We ran HSE06 (partly with r²SCAN force constants) + T-matrix and Boltzmann transport on Cd on C's site in C in Fd-3m (charge +1, 3 unpaired electrons, no free-carrier scattering, 1e20 defects/cm³) (remark: the same calculation in r2SCAN missed its lab check on dopants that give free carriers; leaves out scattering by the defect's spin or reorientation; from a small supercell, whose images affect the defect strongly) and found that its mean phonon-defect scattering rate (4 THz) is 22 ns⁻¹, its mean phonon-defect scattering rate (6 THz) is 210 ns⁻¹, its mean phonon-defect scattering rate (8 THz) is 39 ns⁻¹, its mean phonon-defect scattering rate (12 THz) is 47 ns⁻¹, its mean phonon-defect scattering rate (16 THz) is 110 ns⁻¹ and its mean phonon-defect scattering rate (24 THz) is 120 ns⁻¹.

We ran PBEsol (partly with r²SCAN force constants) + T-matrix and Boltzmann transport on the point defect La_{Si} in 4H-carborundum (4H, Si(k) site, q = -1, defect concentration 1×10²⁰ cm⁻³, free-carrier scattering neglected) (remark: the same calculation in r2SCAN missed its lab check on dopants that give free carriers; the defect's scattering is probably a little low; from a small supercell, whose images affect the defect strongly) and found that its mean phonon-defect scattering rate (2 THz) is 13 ns⁻¹, its mean phonon-defect scattering rate (3 THz) is 690 ns⁻¹, its mean phonon-defect scattering rate (4 THz) is 76 ns⁻¹, its mean phonon-defect scattering rate (6 THz) is 64 ns⁻¹, its mean phonon-defect scattering rate (8 THz) is 110 ns⁻¹ and its mean phonon-defect scattering rate (12 THz) is 100 ns⁻¹.

When As on Zn's site in ZnInGaO4 in R3m (ordered model, charge +3, no free-carrier scattering, 1e20 defects/cm³) is calculated with HSE06 (partly with r²SCAN force constants) + T-matrix and Boltzmann transport (remark: the same calculation in r2SCAN missed its lab check on dopants that give free carriers; the defect's scattering is probably a little low; the real, disordered material conducts heat much less well), the mean phonon-defect scattering rate (0.5 THz) is 0.16 ns⁻¹, the mean phonon-defect scattering rate (1 THz) is 3.0 ns⁻¹, the mean phonon-defect scattering rate (1.5 THz) is 25 ns⁻¹, the mean phonon-defect scattering rate (2 THz) is 120 ns⁻¹, the mean phonon-defect scattering rate (3 THz) is 89 ns⁻¹ and the mean phonon-defect scattering rate (4 THz) is 120 ns⁻¹.

When oxygen vacancies in monoclinic gallium sesquioxide (3-coordinated O site shared by two Ga tetrahedra, net charge +2, phonon–carrier scattering omitted, N_defect = 1×10^20 cm^-3) is calculated with PBEsol (partly with r²SCAN force constants) + T-matrix and Boltzmann transport (remark: the same calculation in r2SCAN missed its lab check on dopants that give free carriers; the defect's scattering is probably a little low; the longest shear waves are probably too slow; a lower structure may have been missed; this charge state may not be the stable one), the mean phonon-defect scattering rate (1 THz) is 0.80 ns⁻¹.